Computed values

Formula  Case  Method  Remark  Reactive adsorption energy from the gas (negative if exothermic) [eV]
ClF3 adsorbed on the bare (0001) facet of Ti  coverage 0.84 per nm², reacted: split into Cl (on Ti) and 3 × F (on Ti), 3 Cl-F bonds opened  rev-vdW-DF2  the same calculation in r2SCAN+rVV10 missed its lab check; the program warned about an electronic state  -17.91